First-principles data

Crystal & Space group & Case & Method & Remark & Result \\
\hline
cubic ZrRuCo₄ & F4̄3m & (001) in-plane biaxial strain of -2% & BEEF-vdW & - & average DOS within approximately ±0.2 eV of the Fermi level 1.058 states/eV per atom; spin polarisation of the electronic states near the Fermi level -62.00 %; maximum site-projected spin moment 1.456 Bohr magnetons \\
orthorhombic Ca₃Zn₃Cd & Imm2 & - & WC & - & average DOS within approximately ±0.2 eV of the Fermi level 0.725 states/eV per atom \\
IrCoGe2Si2 & R-3m & - & optB88-vdW & - & average DOS within approximately ±0.2 eV of the Fermi level 0.374 states/eV per atom \\
cubic Ir₇Sn & Fm3̄m & lattice fixed to that of Ir₇Al & r2SCAN & doubtful: the average over energy may be far from the value at the Fermi level itself, and can even change the other way & average DOS within approximately ±0.2 eV of the Fermi level 0.684 states/eV per atom \\
cubic CuIn₃ & Pm3̄m & - & WC & - & average DOS within approximately ±0.2 eV of the Fermi level 0.436 states/eV per atom; mean Fermi velocity ⟨v_F⟩ 12.94 10⁵ m/s \\
GaIn4AsSb4 & R3m & - & revTPSS & - & average DOS within approximately ±0.2 eV of the Fermi level 0.070 states/eV per atom \\
monoclinic Pd₄Cu₃Sn₂ & C2/m & (100) in-plane biaxial strain of +2% & HSE06 & - & average DOS within approximately ±0.2 eV of the Fermi level 0.224 states/eV per atom; average in-plane normal stress (+ tensile, − compressive) 4.241 GPa \\
tetragonal Ba₂Cu₄Sn₃Bi & P4̄m2 & - & LDA & doubtful & average DOS within approximately ±0.2 eV of the Fermi level 0.539 states/eV per atom \\
rhombohedral CoPd₂Pt₄ & R3m & - & r2SCAN & - & average DOS within approximately ±0.2 eV of the Fermi level 1.219 states/eV per atom; spin polarisation of the electronic states near the Fermi level -24.07 %; maximum site-projected spin moment 2.167 Bohr magnetons \\
trigonal Zr₂PdMn₃Al₂ & P3m1 & - & SOGGA & - & average DOS within approximately ±0.2 eV of the Fermi level 1.039 states/eV per atom; spin polarisation of the electronic states near the Fermi level -28.29 %; maximum site-projected spin moment 2.919 Bohr magnetons \\
tetragonal ordered Hf₀.₅Zr₀.₅PtPd₂ & P4/mmm & (110) in-plane biaxial strain of +1.6% & vdW-DF3-opt2 & doubtful: the average over energy may be far from the value at the Fermi level itself, and can even change the other way & average DOS within approximately ±0.2 eV of the Fermi level 0.301 states/eV per atom \\
AgCu2In5 & Cm & - & HSE06 & - & average DOS within approximately ±0.2 eV of the Fermi level 0.292 states/eV per atom \\